Calculated properties

crystal  case  functional  remark  result
a-SiO2 (1.4 free OH nm⁻²)  etch step (*O)3Si(OH) + HF(g) + HF(g) → (*O)2SiF(OH) + *OH + HF(g) (HF breaking the Si-O back bond, with a second HF as the proton's relay), reaction site: Si, initial bonds to O: 1.62, 1.63, 1.65 and 1.66 Å, bond broken: 1.66 Å, cell area: 1.45 nm²  rev-vdW-DF2//r2SCAN+rVV10  r2SCAN+rVV10 missed its lab check on barriers; a higher saddle may lie on the way; a lower adsorbed state, with the proton already passed, may exist; one patch of a glass that a learned potential made; one site of one small amorphous model; the surface is metastable, as it has a lower form  activation barrier (from the adsorbed state) 0.90 eV
Si(110), with one H on each top Si atom  etch step (*Si)(*SiH)2SiF + H2O(g) → (*SiH)2SiF(OH) + *SiH (H2O breaking the Si-Si back bond), 1.25 nm² cell  HSE06-D3(BJ)//r2SCAN+rVV10 with a ωB97M-V cluster correction  r2SCAN+rVV10 missed its lab check on barriers; a higher saddle may lie on the way  activation barrier (from the adsorbed state) 1.29 eV; transition-state energy (relative to the separated reactants) 1.09 eV; reverse barrier 1.70 eV